Computed values

Ba3MgO (space group Pm-3m), (001) biaxial strain, ε_∥ = +2%, ε_⊥ = 0 by DFT (PBEsol) => density of states within about 0.2 eV of the Fermi energy 1.010 states/eV per atom, strain energy 4.613 meV per atom, average in-plane stress (tensile positive) 1.089 GPa
Ta2Si (space group P-3m1), biaxial ε_∥ = -1%, (10-10) plane by HSE06 hybrid DFT => density of states within about 0.2 eV of the Fermi energy 0.283 states/eV per atom, mean magnitude of the group velocity on the Fermi surface 5.205 10⁵ m/s, strain energy 1.366 meV per atom, average in-plane stress (tensile positive) -0.893 GPa
SnTe2 (space group R-3m), using the ZrTe2 cell parameters by HSE06+D3(BJ) => density of states within about 0.2 eV of the Fermi energy 0.376 states/eV per atom
V3W5 (space group Im-3m) by N12 => density of states within about 0.2 eV of the Fermi energy 0.558 states/eV per atom
HfRu2Ge (space group Fm-3m) by DFT-LDA => density of states within about 0.2 eV of the Fermi energy 0.102 states/eV per atom
Ti4CN3 (space group Cmmm) by vdW-DF3-opt2 => density of states within about 0.2 eV of the Fermi energy 0.372 states/eV per atom
TaRhPtPd (space group I-4m2) by r2SCAN meta-GGA => density of states within about 0.2 eV of the Fermi energy 0.547 states/eV per atom, mean magnitude of the group velocity on the Fermi surface 4.189 10⁵ m/s, ħω_p (directional average) 4.812 eV, ab-plane unscreened plasma frequency 4.626 eV, c-axis Drude plasma frequency 5.164 eV, ρ_0λ averaged over transport directions 11.93 10⁻¹⁶ Ω m²
Ag8Al (space group I4/mmm) by HISS => density of states within about 0.2 eV of the Fermi energy 0.226 states/eV per atom
β-MoGe2, strained +4.5% in shear between [001] and [100] by r2SCAN meta-GGA => density of states within about 0.2 eV of the Fermi energy 0.169 states/eV per atom, mean magnitude of the group velocity on the Fermi surface 4.280 10⁵ m/s, strain energy 15.38 meV per atom, σ_shear 7.200 GPa
LaPdGa2Al4 (space group P4/mmm) by optB86b-vdW => density of states within about 0.2 eV of the Fermi energy 0.245 states/eV per atom
BaZnAuGa2 (space group Imm2), using the BaMgAuGa2 cell parameters by vdW-DF2 => density of states within about 0.2 eV of the Fermi energy 0.578 states/eV per atom
V4GaGe (space group P4/mmm), biaxial ε_∥ = -1%, (001) plane by HSE06 hybrid DFT => density of states within about 0.2 eV of the Fermi energy 0.405 states/eV per atom, strain energy 3.106 meV per atom, average in-plane stress (tensile positive) -3.581 GPa
LaFe2Ge2 (space group I4/mmm), -0.8% strain applied along the [100] axis by HSE06 hybrid DFT => density of states within about 0.2 eV of the Fermi energy 0.318 states/eV per atom, strain energy 0.769 meV per atom, uniaxial normal stress (compression negative) -1.825 GPa
Ta2CO (space group P-3m1) by HSE06 hybrid DFT => density of states within about 0.2 eV of the Fermi energy 0.305 states/eV per atom
CaRh3SiGe (space group P-6m2) by LDA (VWN) => density of states within about 0.2 eV of the Fermi energy 0.366 states/eV per atom
LaNi2P2 (space group I4/mmm), using the ZrNi2P2 cell parameters by WC => density of states within about 0.2 eV of the Fermi energy 0.294 states/eV per atom
In4NSb3 (space group Pmm2) by optB88-vdW => density of states within about 0.2 eV of the Fermi energy 0.141 states/eV per atom
BaFe2PAs (space group I4mm), +1.5% [100] uniaxial strain, lateral dimensions fixed by r2SCAN meta-GGA => density of states within about 0.2 eV of the Fermi energy 0.554 states/eV per atom, strain energy 2.406 meV per atom, uniaxial normal stress (compression negative) 2.709 GPa
MoAu (space group P21/m) by BEEF-vdW (remark: doubtful) => density of states within about 0.2 eV of the Fermi energy 0.588 states/eV per atom
GaB2NSb2 (space group P3m1), using the GaB2NAs2 cell parameters by r2SCAN meta-GGA => density of states within about 0.2 eV of the Fermi energy 0.070 states/eV per atom
TiRuCN (space group I-4m2) by vdW-DF3-opt1 => density of states within about 0.2 eV of the Fermi energy 0.698 states/eV per atom
Sc3SiC (space group Pm-3m) by HSE06 hybrid DFT => density of states within about 0.2 eV of the Fermi energy 0.385 states/eV per atom, G_VRH 98.30 GPa, VRH Young's modulus 230.4 GPa, elastic stiffness c11 275.2 GPa, elastic stiffness c12 37.83 GPa, elastic stiffness c44 86.65 GPa
Ta3MoGa2C2 (space group P3m1) by r2SCAN+SOC => density of states within about 0.2 eV of the Fermi energy 0.408 states/eV per atom
BaPtBiO6 (space group P312), -1% strain applied along the [11-20] axis by v2-sregTM => density of states within about 0.2 eV of the Fermi energy 0.874 states/eV per atom